First-principles data

Q: What does DFT-PBEsol give for NbSi2O6 (P-31m) (uniaxial strain ε = +0.75% along [0001])?
A: The DOS near EF (about ±0.2 eV) is 0.587 states/eV per atom, the elastic strain energy is 0.480 meV/atom and the uniaxial stress (tension positive) is 2.329 GPa.

Q: What does vdW-DF-cx give for Mn6FeGaO2 (Fm-3m)?
A: The DOS near EF (about ±0.2 eV) is 0.902 states/eV per atom, the spin polarisation of the electronic states near the Fermi level is -10.11 % and the largest on-site spin moment is 2.806 μB.

Task: estimate the DFT (r2SCAN) result for Fe3Co3Ni2 (Immm).
Answer: DOS near EF (about ±0.2 eV) 0.421 states/eV per atom, spin polarisation of the electronic states near the Fermi level -36.65 %, Voigt–Reuss–Hill shear modulus 90.98 GPa, modulus of elasticity (Hill average) 237.3 GPa, largest on-site spin moment 3.075 μB and polycrystalline Poisson's ratio ν (Hill average) 0.304

Task: estimate the hybrid DFT (HSE06) result for Co2MnAl4 (I4mm) (remark: not the ground state; doubtful).
Answer: DOS near EF (about ±0.2 eV) 0.412 states/eV per atom

Task: estimate the hybrid DFT (HSE06) result for TiPt2Al (P4/mmm) (-1% equibiaxial strain in (001)).
Answer: DOS near EF (about ±0.2 eV) 0.316 states/eV per atom, average band velocity magnitude at EF 6.114 10⁵ m/s, elastic strain energy 3.748 meV/atom and average in-plane stress (tensile positive) -3.938 GPa

Task: estimate the HISS result for Pd7Cd (Fm-3m) (-1.2% equibiaxial strain in (110)).
Answer: DOS near EF (about ±0.2 eV) 0.972 states/eV per atom, elastic strain energy 2.940 meV/atom and average in-plane stress (tensile positive) -2.610 GPa

Task: estimate the HSEsol+SOC result for SrPt2As (I-42d).
Answer: DOS near EF (about ±0.2 eV) 0.210 states/eV per atom

Q: What does WC give for Rh2Pd3 (R-3m) (-0.8% uniaxial strain along [1-100])?
A: The DOS near EF (about ±0.2 eV) is 1.712 states/eV per atom.